{"formula": "low quartz (SiO2)", "case": "As_Si-F_i associate, in its lowest form at each charge", "xc": "hybrid DFT (HSE06)", "remark": "it may have changed its form; not checked against measurements", "ΔE_f (q = 0) at a hydrostatic volume change ΔV/V_0 = -1.5% [meV]": 85}
{"formula": "CF2 adsorbed on bare β-Ga2O3(010)", "case": "coverage 0.73 per nm², intact", "xc": "HSE06-D3//r2SCAN+rVV10", "remark": "not checked against measurements; the surface is metastable, as it has a lower form; at best metastable, as a reacted form is lower in r2SCAN+rVV10; a bond of the surface opens", "binding energy to the surface (negative if bound) [eV]": -2.67}
{"formula": "bare CoSi2(111), ending in a Si-Co-Si trilayer", "case": "C atom (bonded to 2 C and N) of intact adsorbed aniline, coverage 0.91 per nm²", "xc": "r2SCAN ΔSCF on r2SCAN+rVV10 geometries", "remark": "not checked against measurements", "core-level C 1s binding-energy shift (relative to C bonded to N and 2 C in gaseous aniline, after adding the adsorbate-free surface's work function) [eV]": -0.27, "initial-state part of the C 1s shift (relative to C bonded to N and 2 C in gaseous aniline, after adding the adsorbate-free surface's work function) [eV]": 1.92, "final-state (screening) part of the C 1s shift (relative to C bonded to N and 2 C in gaseous aniline, after adding the adsorbate-free surface's work function) [eV]": -2.19}
{"formula": "a-InGaZnO4 at a low density of 4.75 g/cm³", "case": "Ga atom (bonded to 4 O at 1.81 to 1.87 Å), defect-free, quenched sample 7", "xc": "HSE06 on r2SCAN geometries", "remark": "such values missed their lab check; a learned potential made the glass", "⁷¹Ga NMR quadrupolar coupling parameter C_Q [MHz]": -12.8}